DFT results

hexagonal K5AgTe3 [#189] / LDA (remark: doubtful) / directional harmonic mean hole mass ⟨1/mh*⟩⁻¹: 2.489 m₀
orthorhombic KLaZr2O6 [#38] / LDA / directional harmonic mean hole mass ⟨1/mh*⟩⁻¹: 1.374 m₀
trigonal LaSc3B4O12 / PBEsol / directional harmonic mean hole mass ⟨1/mh*⟩⁻¹: 1.583 m₀
orthorhombic MgGeO2 [#38] / LDA / directional harmonic mean hole mass ⟨1/mh*⟩⁻¹: 0.491 m₀
monoclinic PNb2VO10 [#6] / r2SCAN / directional harmonic mean hole mass ⟨1/mh*⟩⁻¹: 4.336 m₀
rutile germania [#136], +1% uniaxial strain along [001] / LDA / directional harmonic mean hole mass ⟨1/mh*⟩⁻¹: 1.250 m₀ / strain energy: 1.221 meV/atom / uniaxial normal stress (compression negative): 4.272 GPa
tetragonal Ga2PAs [#115] / PW91 / directional harmonic mean hole mass ⟨1/mh*⟩⁻¹: 0.110 m₀
Pb2TiSnO6 [P4/mmm] / PBE / directional harmonic mean hole mass ⟨1/mh*⟩⁻¹: 0.454 m₀
2H-YCuO2 [P63/mmc], at 9 GPa / r2SCAN+rVV10 (remark: doubtful) / directional harmonic mean hole mass ⟨1/mh*⟩⁻¹: 4.629 m₀
tetragonal Sr2CaTi3O9 [#123], at 3 GPa / AM05 (remark: doubtful) / directional harmonic mean hole mass ⟨1/mh*⟩⁻¹: 1.110 m₀
zincblende zinc selenide [#216] / PBEsol / directional harmonic mean hole mass ⟨1/mh*⟩⁻¹: 0.217 m₀; vs measured: hole mass = 0.6 m_e (zincblende)
W2Mo2S3Te5 [Pm], +1.5% uniaxial strain along [100] / LDA / directional harmonic mean hole mass ⟨1/mh*⟩⁻¹: 1.852 m₀
orthorhombic Pb2AsNbO6 [#25] / mBJ / directional harmonic mean hole mass ⟨1/mh*⟩⁻¹: 0.288 m₀
rhombohedral YSc2InN4 [#160], -0.75% biaxial strain in the (0001) plane / r2SCAN (remark: doubtful) / directional harmonic mean hole mass ⟨1/mh*⟩⁻¹: 0.430 m₀
Al7As6Sb [I-4m2] / PBEsol (remark: doubtful) / directional harmonic mean hole mass ⟨1/mh*⟩⁻¹: 0.273 m₀
KInP2S7 [C2], +3% biaxial strain in the (010) plane / PBEsol / directional harmonic mean hole mass ⟨1/mh*⟩⁻¹: 1.068 m₀ / strain energy: 4.188 meV/atom / half-trace of the in-plane stress tensor (compression negative): 0.803 GPa
trigonal ScInGa2O6 [#156], +1% biaxial strain in the (0001) plane, other dimensions held / PBEsol (remark: doubtful) / directional harmonic mean hole mass ⟨1/mh*⟩⁻¹: 0.653 m₀
orthorhombic RbPbI2Br [#47], at 8 GPa / PBE+D3(BJ) / directional harmonic mean hole mass ⟨1/mh*⟩⁻¹: 0.197 m₀
orthorhombic BaPbZr2O6 [#25], +3% biaxial strain in the (100) plane / PBE (remark: doubtful) / directional harmonic mean hole mass ⟨1/mh*⟩⁻¹: 1.808 m₀
trigonal RbAu3Se2 [#164], +3.6% biaxial strain in the (0001) plane / GLLB-SC / directional harmonic mean hole mass ⟨1/mh*⟩⁻¹: 0.624 m₀
Ba3Ti2SnO9 [Cmm2] / RPBE (remark: doubtful) / directional harmonic mean hole mass ⟨1/mh*⟩⁻¹: 1.222 m₀
rhombohedral gallium(II) sulfide [#160], on the lattice of GaSe / MS2 / directional harmonic mean hole mass ⟨1/mh*⟩⁻¹: 0.638 m₀
GaB3N2P2 [P3m1] / rev-vdW-DF2 / directional harmonic mean hole mass ⟨1/mh*⟩⁻¹: 1.112 m₀
M'-lutetium tantalate [#13] / r2SCAN / directional harmonic mean hole mass ⟨1/mh*⟩⁻¹: 2.005 m₀